Computed values

transition state 1 in the aqueous-phase Ga–N scission of the GaN model cluster GaCl$_2$(H$_2$O)-NHGa(OH)$_2$(H$_2$O) by HCl, 3 further explicit waters, etchant at 1 mol/L, its parts already together, a path on which the metal first binds the new group; at this point: Ga-Cl forms; ωB97M-V/SMD//B3LYP-D4; WBI(Ga–N_leaving): 0.55; IAO atomic charge at the Ga centre: 0.98 e; IAO partial charge of the leaving nitrogen atom: -0.95 e; Ga-Cl WBO (bond being formed): 0.30